Sc6Mg2B8F [P-3m1] was studied in r²SCAN, where its area fraction of the dominant facet family in the Wulff shape equals 70 % and its elongation of the Wulff shape equals 1.
Within r²SCAN, lead molybdenum oxide (Pb$_2$Mo$_3$O$_8$) [#160] is found to have an area fraction of the dominant facet family in the Wulff shape of 83 % and an elongation of the Wulff shape of 1.
LiMgSn2Ta3WO16 [P1] was studied in r²SCAN, where its area fraction of the dominant facet family in the Wulff shape equals 20 %.
intermetallic Ta$_{18}$Nb$_8$HgBi$_4$ [#123] (face: (1 1 0)) was studied in r²SCAN, where its area fraction of the dominant facet family in the Wulff shape equals 89 %, its flatness of the crystal's equilibrium form equals 14.73, its elongation of the Wulff shape equals 1, its Wadell sphericity of the Wulff polyhedron equals 0.35 and its relative area of the {110} form in the equilibrium morphology equals 3 %.
Within r²SCAN, CsRbBa$_2$Hf$_2$Ta$_2$O$_{12}$ [#38] is found to have an area fraction of the dominant facet family in the Wulff shape of 81 %.
Cu$_2$Si$_2$O$_5$ [#1] was studied in r2SCAN+U+rVV10, where its area fraction of the dominant facet family in the Wulff shape equals 73 %.
TiCl2F2 [I41/a] was studied in r²SCAN (remark: with most of the surface rearranged), where its area fraction of the dominant facet family in the Wulff shape equals 97 %, its flatness of the crystal's equilibrium form equals 1, its elongation of the Wulff shape equals 1.06 and its Wadell sphericity of the Wulff polyhedron equals 0.86.
Within r2SCAN+rVV10, SbP$_8$ [#12] is found to have an area fraction of the dominant facet family in the Wulff shape of 26 %, a flatness of the crystal's equilibrium form of 2.06, an elongation of the Wulff shape of 1.76 and a formation energy at a particle size of 5 nm of 0.114 eV per atom.